Simulation summary

According to DFT-PBEsol, monoclinic MnNi10 in C2/m, no. 12 has a shortest center-to-vertex distance in the Mn coordination polyhedron of 2.460 Å and a longest center-to-vertex distance in the Mn coordination polyhedron of 2.471 Å.
According to DFT (r2SCAN), tetragonal Ti4Mn3Pd in P4/mmm, no. 123 (-1.6% uniaxial strain along [110]) (remark: doubtful: the cell may not be fully relaxed) has a shortest center-to-vertex distance in the Mn coordination polyhedron of 2.581 Å and a longest center-to-vertex distance in the Mn coordination polyhedron of 2.675 Å.